First-principles data

r²SCAN+rVV10 gives the band of the O-H stretch of weakly hydrogen-bonded OH bonded to Si (one mode per cell) at the reacting site after the step O-H* + Mo(NMe2)4 → O-Mo(NMe2)3* + HNMe2 on α-cristobalite SiO$_2$(101) slab bearing 4.9 single silanols (≡Si-OH) per square nanometer of surface (1.6 nm² per periodic cell) (remark: such values missed their lab check in r2SCAN+rVV10; the product may have lower forms) a harmonic vibrational frequency of 3717 cm^-1 and a harmonic frequency with H replaced by D of 2708 cm^-1. r²SCAN+rVV10 predicts that the reaction La-O + H2 → La-H + H-O of one molecule with one La-O bond in amorphous LaAlO3 (at one 2.68 Å bond picked as typical, with the attacked La bonded to 6 O, and the leaving O to 1 Al and 3 La at angles of 92°, 100° and 141° to the bond, with the molecule beside it, before it reacts) (remark: a learned potential made the glass; other bonds change too) has a leaving-group distance d(La–O_lg) at the attacked La of 2.63 Å, a d(La–H) between the attacked atom and the attacking atom from the molecule of 2.58 Å, an interatomic distance between the reacting molecule's attacking H and the migrating H of 0.75 Å and an O(leaving)–H(transferred) distance of 3.30 Å.